Computed values

Task: estimate the r2SCAN result for monoclinic Ti$_{6}$O$_{2}$N$_{3}$ [C2/m].
Answer: K$_{0}$ 231 GPa

Q: What does band alignment in G0W0 (on r2SCAN's bands) give for the (211) surface of RaSr3Ti4O12 [Im-3m] (remark: from the mean of two faces 0.5 eV apart; about 1.7 eV less on a face of like energy)?
A: The G0W0 ionization potential is 7.10 eV and the G0W0 electron affinity of the most stable surface is 3.57 eV.

Q: What does r2SCAN+rVV10 give for CuCrP2Te6 [C2]?
A: The energy cost of exfoliation per unit area (ΔE$_{exf}$) is 18.0 meV/Å^2 and the exfoliation energy excluding the vdW contribution is 3.9 meV/Å^2.

Task: estimate the a fit to the RPA's screening (on r2SCAN's bands) result for tetragonal Ag$_{2}$CdGeTe$_{4}$ [I-4].
Answer: reciprocal screening length 1.14 Å⁻¹

Task: estimate the r2SCAN result for rhombohedral ordered In$_{0.5}$Ga$_{0.5}$As$_{0.5}$P$_{0.5}$ [R3m].
Answer: K$_{0}$ 68 GPa

Q: What does HSE06 give for orthorhombic Mg$_{2}$ZnO$_{3}$ [Immm]?
A: The theoretical min. direct gap is 5.38 eV.

Task: estimate the r2SCAN result for orthorhombic V₃TcB₄ [Pmm2, No. 25].
Answer: K$_{0}$ 302 GPa

Task: estimate the HSE06 result for orthorhombic Bi$_{2}$Al$_{4}$O$_{9}$ [Pbam].
Answer: theoretical min. direct gap 4.10 eV and theoretical band gap with SOC 3.92 eV

Task: estimate the r2SCAN+rVV10 result for ZnInAsSe [Pmn21] (elements: metals).
Answer: energy cost of the most favourable interchange of two atoms of different species 0.35 eV

Q: What does HSE06 give for cubic NaSrSnNbO$_{6}$ [F-43m]?
A: The theoretical bandgap energy is 5.03 eV.

Q: What does HSE06 give for triclinic Mg$_{7}$V$_{9}$O$_{16}$ [P-1]?
A: The formation energy from the elements is -2.62 eV/atom.

Task: estimate the r2SCAN result for Mn2Fe3Al4 [C2/m] (remark: the magnetic order is undecided).
Answer: highest magnetic moment on any atom 3.35 μB, μ_0M_s 0.92 T, absolute DOS spin polarization at E$_{F}$ 1 % and magnetic energy difference ΔE = E$_{other}$ − E$_{FM}$ (lowest-energy other order) -40 meV per magnetic atom

Task: estimate the r2SCAN result for a single arsenic impurity atom in cubic tantalum(IV) carbide.
Answer: solution energy of As on the C site 3.37 eV, ΔH$_{sol}$(As on C site) at saturation 3.67 eV and misfit volume of substitutional arsenic on the carbon sublattice 13.3 Å³

Q: What does r2SCAN+U give for triclinic Ca$_{16}$Cr$_{15}$WO$_{48}$ [P-1]?
A: The magnetization M is 0.15 μ_B/atom.

Q: What does HSE06 give for orthorhombic YWB$_{4}$ [Pbam]?
A: The theoretical min. direct gap is 0.55 eV and the theoretical band gap with SOC is 0.44 eV.

Task: estimate the PBEsol result for hexagonal Zr$_{3}$AsTe$_{3}$ [P6$_{3}$/m].
Answer: magnetization M 0.00 μ_B/atom

Task: estimate the r2SCAN+rVV10 result for a (001)-oriented orthorhombic TlHgCl$_{3}$ surface [Pnma].
Answer: valence band maximum below the vacuum level 6.62 eV

Q: What does RPA, on RPBE's structures give for the (100) surface of Ti3Nb2MoB4 [Amm2] (sites: 1)?
A: The OH adsorption energy (RPA) is -2.56 eV.

Q: What does r2SCAN+rVV10 give for triclinic BiTeSe$_{3}$ [P1]?
A: The formation energy from the elements is -0.16 eV/atom.

Task: estimate the r2SCAN, against HSE06's band edges result for Se in an interstitial position in monoclinic SnNbO$_{4}$ [Cm].
Answer: acceptor level above the VBM 1.35 eV and depth of the defect's deepest level from the nearer band edge 0.55 eV

Q: What does the study of adsorption in BEEF-vdW (on RPBE's structures) give for a (11-20)-oriented rhombohedral Cu$_{3}$O$_{2}$ surface [R-3m]?
A: The σ$_{BEEF}$-vdW(ΔE$_{ads}$(H)) is 0.22 eV.

Q: What does PBEsol give for a single chromium impurity atom in monoclinic Nb$_{18}$CrGa$_{11}$ [C2] (remark: with the Cr on Nb)?
A: The dissolution energy of the dopant is 0.98 eV, the dissolution energy per dopant atom at saturation is 0.98 eV, the impurity relaxation volume Ω$_{rel}$ is -5.5 Å³ and the binding energy of the impurity-vacancy pair is 0.30 eV.

Q: What does r2SCAN+rVV10 give for a (010)-oriented monoclinic AgCdGaTe$_{3}$ surface [Cm]?
A: The valence band maximum below the vacuum level is 5.33 eV.

Q: What does HSE06, as a correction to r2SCAN+rVV10 give for a (110)-oriented monoclinic Cu$_{2}$HgGeTeS$_{3}$ surface [Cm] (remark: from the mean of two faces 0.7 eV apart; about 0.4 eV more on a face of like energy; a learned potential puts a cut that couldn't be used 0.08 J/m² lower)?
A: The HSE06 ionization potential is 5.24 eV and the hybrid-functional (HSE06) electron affinity at the most stable facet is 4.36 eV.